First-principles data

Calculations on the (010) surface of CsRbPdS2 in Imm2 (11.0 Å film) with r²SCAN+SOC yield a VBM depth below vacuum of 3.9 eV.
With vdW-DF-cx, we obtain for a 2D slab of ordered PtS0.75Se1.25 in Pm (2-layer) (remark: doubtful) a VBM depth below vacuum of 5.3 eV.
With SG4, we obtain for a (001) slab of BaTeS3 in Pnma (16.5 Å thick layer) a VBM depth below vacuum of 4.7 eV.
Calculations on a (100) slab of Cs2HfCl4Br2 in C2/m (19.1 Å thick layer) with r²SCAN+SOC yield a VBM depth below vacuum of 6.4 eV.
With optPBE-vdW, we obtain for a 2D slab of WSTe a VBM depth below vacuum of 5.2 eV.
With DFT (r2SCAN), we obtain for a (11-20) slab of ScIn2AlN4 in R3m (6.3 Å thick layer) a VBM depth below vacuum of 4.6 eV.
Calculations on a (100) slab of silver antimony sulfide in Pnma (9.3 Å thick layer) with optPBE-vdW yield a VBM depth below vacuum of 5.7 eV.
With rVV10, we obtain for a 2D slab of aluminum chloride in R-3 (2-layer) a VBM depth below vacuum of 8.0 eV.
Calculations on a (100) slab of BaEr2NiO5 in Immm (3.7 Å thick layer) with hybrid DFT (HSE06) (remark: doubtful: this k-mesh is coarse for a metal) yield a VBM depth below vacuum of 4.9 eV.
Calculations on the (11-20) surface of AgAlSe2 in P3m1 (3.7 Å film) with HSEsol yield a VBM depth below vacuum of 6.5 eV.
With DFT (r2SCAN), we obtain for the (100) surface of Cd5S2Se3 in Imm2 (8.5 Å film) a VBM depth below vacuum of 6.1 eV.
Calculations on the (110) surface of In2AsBi in I-42d (6.9 Å film) with DFT (PBEsol) yield a VBM depth below vacuum of 4.5 eV.
Calculations on a 2D slab of VSCl in C2/m (1-layer-thick film) with HSE12s (remark: doubtful: this k-mesh is coarse for a metal) yield a VBM depth below vacuum of 7.2 eV.
Calculations on a (100) slab of cesium tetrabromogallate in Pnma (12.2 Å thick layer) with AM05 yield a VBM depth below vacuum of 6.6 eV.
Calculations on a (11-20) slab of SrMg2As2 in P-3m1 (13.2 Å thick layer) with DFT (r2SCAN) yield a VBM depth below vacuum of 4.4 eV.
Calculations on a (110) slab of BaScAuTe3 in Cmcm (12.5 Å thick layer) with BEEF-vdW (remark: doubtful: the cells may differ in a second way, such as a distortion that only some of them made, so their differences needn't come from the stated change) yield a VBM depth below vacuum of 5.0 eV.